As on Ga's site with added H near the interface of Al2O3 on As-terminated In0.5Ga0.5As(001) (depth 5.5 Å in the In₀.₅Ga₀.₅As, upper As-terminated (001) face against Al₂O₃, interface 1) was studied in r2SCAN (remark: one site in one model; the passivant doesn't stay bonded at the defect; this method missed its lab check), where its As-H bond length, charge state +1 equals 1.515 angstrom, its harmonic As-H stretch wavenumber, charge state +1 equals 2059 1/cm, its anharmonic As-H stretch vibration wavenumber, q = +1 equals 1947 1/cm, its harmonic ν(As-D) at q = +1 equals 1466 1/cm and its anharmonic stretch wavenumber of the As-D bond, charge +1 equals 1408 1/cm.